Computed values

formula	space group	case	functional	result	experiment
HfZrSiGe	Pm, monoclinic	-	GGA-PBEsol	mean density of states in a window of roughly ±0.2 eV centred on EF 0.273 states/eV per atom	-
ordered W0.5Mo0.5S2	-	two-dimensional crystal, +1% uniaxial strain in its plane, at right angles to a shortest lattice vector	HSE	ionization potential 6.23 eV	-
Zr2NbAl9	C2/m	-	GGA-PBE	mean atomic volume 17.1 A^3/atom	-
lanthanum disilicide	P6/mmm, hexagonal	-	r²SCAN	computed bandgap energy 0.00 eV	LaSi2 (tetragonal, I41/amd): band gap 0 eV (a metal, no gap)
RuNiSi2	P2_1, monoclinic	+1% biaxial strain in the (001) plane	GGA-PBE	computed bandgap energy 0.00 eV	-
GeSi3C3Sn	R3m, rhombohedral	-	GFN1-xTB (tight binding)	computed bandgap energy 0.00 eV	-
ZnWO4	-	sheet	GGA-PBEsol	lattice parameter a 4.772 Å; unit-cell parameter b 4.795 Å; mean distance to the closest neighbouring atom 1.853 Å; thickness between the outermost atoms 4.433 Å; shortest Zn nearest-neighbour distance 1.946 Å; distance from zinc to the furthest atom in its first coordination sphere 1.983 Å	-
W2MoO9	P4/mmm, tetragonal	-	GGA-PBE	lattice parameter a 3.823 Å; c-axis lattice parameter 11.47 Å; volumetric mass density 6.019 g cm⁻³; mean distance to the closest neighbouring atom 1.911 Å	-
Sr2HfTiO6	Amm2	started as Cm	r²SCAN	mean atomic volume 13.1 A^3/atom	-
WFe	Cmmm, orthorhombic	-1% uniaxial strain along [001]	revPBE	mean density of states in a window of roughly ±0.4 eV centred on EF 0.759 states/eV per atom; maximum site-projected spin moment 2.013 μB	-
Mg5Hg2SeTe6	Imm2, orthorhombic	-	PET-MAD-S 1.6+D3(BJ) (machine-learned potential)	formation energy per atom -0.86 eV per atom	-
fluorite calcium difluoride	-	+1% uniaxial strain along [001], other dimensions held	MACE-MPA-0 (machine-learned potential)	elastic strain energy 0.604 meV atom⁻¹; applied uniaxial stress (σ > 0 for tension) 1.362 GPa	-